DFT results

the gas-phase reaction RuCp(dmpd) + NH3 → RuCp(NH2) + Hdmpd (dmpd: 2,4-dimethylpentadienyl) was studied in ωB97M-V//PBE0-D3(BJ) (remark: not checked against measurements; the saddle lies below the separated products; the barrier from the reactants' complex may be much higher), where its activation enthalpy at 298 K (one step, from separated reactants) equals 108.4 kJ/mol, its Gibbs energy of activation at 298 K and 1 bar (one step, from separated reactants) equals 156 kJ/mol, its Gibbs energy of activation at 500 K and 1 bar (one step, from separated reactants) equals 189 kJ/mol and its Gibbs energy of activation at 700 K and 1 bar (one step, from separated reactants) equals 222 kJ/mol.

the gas-phase ligand exchange AlCl3 + SiH(CH3)3 → AlHCl2 + SiCl(CH3)3 was studied in r2SCAN-D4//ωB97X-D3(BJ) (remark: not checked against measurements; the saddle lies below the separated products), where its activation enthalpy at 298 K (from separated reactants, singlet path) equals 32.1 kJ/mol.

the gas-phase reaction Si(NHEt)(OMe)3 → SiH(OMe)3 + HN=CHMe was studied in r2SCAN-D4//PBE0-D3(BJ) (remark: not checked against measurements), where its activation enthalpy at 298 K (one step) equals 296.7 kJ/mol.

Within ωB97M-V//PBE0-D3(BJ), the gas-phase reaction ZnH(OH) → Zn + H2O (remark: not checked against measurements; the program warned about an electronic state) is found to have an activation enthalpy at 298 K (one step) of 282.3 kJ/mol, a Gibbs energy of activation at 298 K and 1 bar (one step) of 278 kJ/mol, a Gibbs energy of activation at 500 K and 1 bar (one step) of 275 kJ/mol and a Gibbs energy of activation at 700 K and 1 bar (one step) of 272 kJ/mol.

Within PBE0-D3(BJ), the gas-phase reaction Zr(nBu)Cl3 → ZrHCl3 + C4H8 (C4H8: 1-butene) (remark: not checked against measurements; the saddle lies below the separated products) is found to have an activation enthalpy at 298 K (one step) of 110.3 kJ/mol and an activation entropy at 298 K and 1 bar (one step) of -14 J/(mol K).

Within optB88-vdW//PBE0-D3(BJ), the gas-phase reaction Al(CH3CH(CH2)CH3)2F → Al(CH3CH(CH2)CH3)(CH3)F + CH3CHCH2 (remark: the same calculation in ωB97M-V missed its lab check on main-group barriers) is found to have an activation enthalpy at 298 K (one step) of 128.5 kJ/mol.

the gas-phase reaction SnMe3(NHiPr) → SnHMe3 + HN=CMe2 was studied in PBE0-D3(BJ) (remark: not checked against measurements), where its activation enthalpy at 298 K (one step) equals 225.7 kJ/mol and its activation entropy at 298 K and 1 bar (one step) equals -11 J/(mol K).

Within ωB97M(2)//PBE0-D3(BJ), the gas-phase reaction La(nPr)3 → LaH(nPr)2 + propene (remark: not checked against measurements; the saddle lies below the separated products) is found to have an activation enthalpy at 298 K (one step) of 76.5 kJ/mol.